DFT results

r2SCAN with half a core hole run on amorphous-phase InGaZnO4, O atom (neighbours Zn at 1.97 Å (which has 4 O), Zn at 2.04 Å (3 O), Zn at 2.07 Å (4 O), In at 2.13 Å (5 O); 2.78 Å from the defect) at an O vacancy (charge 0; the missing O was bonded to 1 Ga and 2 Zn; nearest metals Zn at 1.6 Å, Ga at 1.7 Å, Zn at 1.8 Å, Zn at 2.7 Å and Zn at 3.3 Å) (remark: such values missed their lab check; a learned potential made the glass) finished: shift of the onset of the O K-edge absorption (relative to the same atom without the defect) = 0.02 eV, shift of the centroid of the O K-edge absorption (relative to the same atom without the defect) = -0.14 eV
r2SCAN with a full core hole run on amorphous In-Ga-O with In:Ga = 1:1, O atom (neighbours Ga at 1.91 Å (which has 5 O), In at 2.09 Å (4 O), In at 2.13 Å (5 O); 3.06 Å from the defect) at an O vacancy (charge 0; the missing O was bonded to 2 In and 1 Ga; nearest metals In at 1.8 Å, In at 2.3 Å, Ga at 3.0 Å, Ga at 3.1 Å and Ga at 3.3 Å) (remark: such values missed their lab check; a learned potential made the glass) finished: shift of the onset of the O K-edge absorption (relative to the same atom without the defect) = -0.60 eV, shift of the centroid of the O K-edge absorption (relative to the same atom without the defect) = 0.23 eV
LAK with a full core hole on r2SCAN geometries run on amorphous Ga2O3, O atom (of a hydroxyl; neighbours Ga at 2.00 Å (which has 6 O), Ga at 2.00 Å (5 O), Ga at 2.32 Å (5 O); H at 1.006 Å; 1.01 Å from the defect) at interstitial H (charge +1; as a hydroxyl; nearest metals Ga at 2.4 Å, Ga at 2.5 Å, Ga at 2.6 Å, Ga at 2.6 Å and Ga at 2.7 Å) (remark: such values missed their lab check; a learned potential made the glass) finished: shift of the onset of the O K-edge absorption (relative to the same atom without the defect) = 1.04 eV, shift of the centroid of the O K-edge absorption (relative to the same atom without the defect) = 0.65 eV